When V4SnC2P in P-6m2 is calculated with r2SCAN, the 11 component of the elastic stiffness tensor in Voigt notation is 325 GPa, the 12 component of the elastic stiffness tensor in Voigt notation is 103 GPa, the 13 component of the elastic stiffness tensor in Voigt notation is 114 GPa, the 33 component of the elastic stiffness tensor in Voigt notation is 331 GPa and the 44 component of the elastic stiffness tensor in Voigt notation is 102 GPa.
We ran r2SCAN on Ru2SrAsP in I4mm and found that its 11 component of the elastic stiffness tensor in Voigt notation is 215 GPa, its 12 component of the elastic stiffness tensor in Voigt notation is 89.4 GPa, its 13 component of the elastic stiffness tensor in Voigt notation is 58.2 GPa, its 33 component of the elastic stiffness tensor in Voigt notation is 83.1 GPa, its 44 component of the elastic stiffness tensor in Voigt notation is 32.1 GPa and its 66 component of the elastic stiffness tensor in Voigt notation is 109 GPa.
We ran r2SCAN on In2S3 in C2/m and found that its 44 component of the elastic stiffness tensor in Voigt notation is 22.3 GPa, its 55 component of the elastic stiffness tensor in Voigt notation is 29.9 GPa, its 66 component of the elastic stiffness tensor in Voigt notation is 32.0 GPa, its 15 component of the elastic stiffness tensor in Voigt notation is 1.1 GPa, its 25 component of the elastic stiffness tensor in Voigt notation is -0.5 GPa and its 35 component of the elastic stiffness tensor in Voigt notation is -3.1 GPa.
When Cu2Ge3O8 in C2/m is calculated with r2SCAN, the 11 component of the elastic stiffness tensor in Voigt notation is 221 GPa, the 12 component of the elastic stiffness tensor in Voigt notation is 78.7 GPa, the 13 component of the elastic stiffness tensor in Voigt notation is 96.2 GPa, the 22 component of the elastic stiffness tensor in Voigt notation is 412 GPa, the 23 component of the elastic stiffness tensor in Voigt notation is 124 GPa and the 33 component of the elastic stiffness tensor in Voigt notation is 299 GPa.
When Ti3Nb4Mo2 in C2/m is calculated with r2SCAN, the 46 component of the elastic stiffness tensor in Voigt notation is 7.7 GPa.
We ran r2SCAN on anhydrite II (CaSO4) and found that its 11 component of the elastic stiffness tensor in Voigt notation is 137 GPa, its 12 component of the elastic stiffness tensor in Voigt notation is 36.9 GPa, its 13 component of the elastic stiffness tensor in Voigt notation is 12.9 GPa, its 22 component of the elastic stiffness tensor in Voigt notation is 146 GPa, its 23 component of the elastic stiffness tensor in Voigt notation is 36.0 GPa and its 33 component of the elastic stiffness tensor in Voigt notation is 167 GPa.
We ran r2SCAN on BiAgPd2 in Fm-3m and found that its 11 component of the elastic stiffness tensor in Voigt notation is 132 GPa, its 12 component of the elastic stiffness tensor in Voigt notation is 114 GPa and its 44 component of the elastic stiffness tensor in Voigt notation is 46.4 GPa.
When CaLa2Ni4Ga2 in C2/m is calculated with r2SCAN, the 46 component of the elastic stiffness tensor in Voigt notation is 6.7 GPa.
We ran r2SCAN+rVV10 on PdCrN4H12O4 in I41/amd and found that its 11 component of the elastic stiffness tensor in Voigt notation is 75.1 GPa, its 12 component of the elastic stiffness tensor in Voigt notation is 37.1 GPa, its 13 component of the elastic stiffness tensor in Voigt notation is 15.3 GPa, its 33 component of the elastic stiffness tensor in Voigt notation is 47.4 GPa, its 44 component of the elastic stiffness tensor in Voigt notation is 2.0 GPa and its 66 component of the elastic stiffness tensor in Voigt notation is 23.7 GPa.
When LaMg3Rh8 in R3m is calculated with r2SCAN, the 11 component of the elastic stiffness tensor in Voigt notation is 233 GPa, the 12 component of the elastic stiffness tensor in Voigt notation is 130 GPa, the 13 component of the elastic stiffness tensor in Voigt notation is 112 GPa, the 33 component of the elastic stiffness tensor in Voigt notation is 226 GPa, the 44 component of the elastic stiffness tensor in Voigt notation is 45.1 GPa and the 14 component of the elastic stiffness tensor in Voigt notation is -19.9 GPa.
When Pt2NiCr in P4/mmm is calculated with r2SCAN, the 11 component of the elastic stiffness tensor in Voigt notation is 333 GPa, the 12 component of the elastic stiffness tensor in Voigt notation is 170 GPa, the 13 component of the elastic stiffness tensor in Voigt notation is 165 GPa, the 33 component of the elastic stiffness tensor in Voigt notation is 311 GPa, the 44 component of the elastic stiffness tensor in Voigt notation is 138 GPa and the 66 component of the elastic stiffness tensor in Voigt notation is 154 GPa.
When V4TiFeO12 in C2 is calculated with r2SCAN+U, the 44 component of the elastic stiffness tensor in Voigt notation is 42.8 GPa, the 55 component of the elastic stiffness tensor in Voigt notation is 32.5 GPa, the 66 component of the elastic stiffness tensor in Voigt notation is 47.7 GPa, the 15 component of the elastic stiffness tensor in Voigt notation is -2.6 GPa, the 25 component of the elastic stiffness tensor in Voigt notation is -20.1 GPa and the 35 component of the elastic stiffness tensor in Voigt notation is -16.4 GPa.
We ran r2SCAN on Ti2Rh5Ge in Pbam and found that its 11 component of the elastic stiffness tensor in Voigt notation is 390 GPa, its 12 component of the elastic stiffness tensor in Voigt notation is 133 GPa, its 13 component of the elastic stiffness tensor in Voigt notation is 177 GPa, its 22 component of the elastic stiffness tensor in Voigt notation is 384 GPa, its 23 component of the elastic stiffness tensor in Voigt notation is 195 GPa and its 33 component of the elastic stiffness tensor in Voigt notation is 348 GPa.
We ran r2SCAN on V2Se3 in P-1 and found that its 44 component of the elastic stiffness tensor in Voigt notation is 41.1 GPa, its 55 component of the elastic stiffness tensor in Voigt notation is 35.7 GPa, its 66 component of the elastic stiffness tensor in Voigt notation is 40.1 GPa, its 14 component of the elastic stiffness tensor in Voigt notation is -0.4 GPa, its 15 component of the elastic stiffness tensor in Voigt notation is 5.7 GPa and its 16 component of the elastic stiffness tensor in Voigt notation is 1.0 GPa.
When ZrInCuS3 in P21/m is calculated with r2SCAN, the 44 component of the elastic stiffness tensor in Voigt notation is 28.4 GPa, the 55 component of the elastic stiffness tensor in Voigt notation is 18.8 GPa, the 66 component of the elastic stiffness tensor in Voigt notation is 15.6 GPa, the 15 component of the elastic stiffness tensor in Voigt notation is -1.2 GPa, the 25 component of the elastic stiffness tensor in Voigt notation is 0.5 GPa and the 35 component of the elastic stiffness tensor in Voigt notation is 23.2 GPa.
When PrLiGe in P-62m is calculated with r2SCAN, the 11 component of the elastic stiffness tensor in Voigt notation is 94.3 GPa, the 12 component of the elastic stiffness tensor in Voigt notation is 31.2 GPa, the 13 component of the elastic stiffness tensor in Voigt notation is 35.5 GPa, the 33 component of the elastic stiffness tensor in Voigt notation is 120 GPa and the 44 component of the elastic stiffness tensor in Voigt notation is 51.9 GPa.